DFT results

With r2SCAN+rVV10, we obtain for LiGaSiSe₄ (I4̄, #82) a formation energy from the elements of -0.8 eV/atom.